Simulation summary

When CsRb3Se2 (Pmc21) is calculated with r2SCAN+rVV10, the energy above the hull (EAH) is 2 meV per atom, the cohesive energy per atom is 2.73 eV/atom and the density ρ is 3.89 g/cm^3.
We ran r²SCAN on rhombohedral SrPdGa2 (R-3m, #166) and found that its Sr 4d projected DOS at the Fermi level (states/eV per Sr atom) is 0.54, its Pd 4d projected DOS at the Fermi level (states/eV per Pd atom) is 0.31, its Ga 4s projected DOS at the Fermi level (states/eV per Ga atom) is 0.051 and its Ga 4p projected DOS at the Fermi level (states/eV per Ga atom) is 0.56.
When hexagonal BaSrReN3 (P63/mmc, #194) is calculated with r²SCAN, the mean atoms-in-molecules (AIM) charge on Ba is 1.47 e, the mean atoms-in-molecules (AIM) charge on Sr is 1.58 e, the mean atoms-in-molecules (AIM) charge on Re is 1.39 e and the mean atoms-in-molecules (AIM) charge on N is -1.48 e.
We ran r2SCAN+rVV10 on orthorhombic EuAl2Se2S2 (Cccm, #66) and found that its VBM offset between the two spin channels is 2.44 eV and its opposite-spin conduction band edge above the CBM is 0.38 eV.
We ran r2SCAN+U on ZnCoSi2O6 (C2/c) and found that its nearest-neighbour Si–O distance is 1.61 angstrom, its nearest-neighbour Zn–O distance is 1.92 angstrom and its nearest-neighbour Co–O distance is 2.04 angstrom.
We ran r²SCAN on tetragonal Sr2RhPd3Ge4 (P-4m2, #115) (remark: metallic, and in good metals electrons carry most of the heat) and found that its Pugh's ratio B/G is 3.31, its longitudinal sound velocity vL is 4.17 km/s, its shear sound velocity is 1.94 km/s, its average acoustic velocity is 2.18 km/s, its Debye temp. is 241 K and its minimum lattice contribution to the thermal conductivity is 0.62 W m⁻¹ K⁻¹.
We ran r2SCAN+rVV10 on Pb2ThF8 (C2/m) and found that its mh* (DOS) is 7.5 mₑ, its valence band effective density of states Nv at 300 K is 5.2e+20 per cm³ and its energy separation ΔE to the next valence band is 0.04 eV.
When cubic TlCu3Co4O12 (Im-3, #204) is calculated with r2SCAN+U shifted to the HSE06 gap, the direct absorption coefficient at 589 nm is 3.0 per μm and the maximum theoretical PV efficiency for a 0.5-micrometer-thick absorber (direct absorption only) is 22.3 %.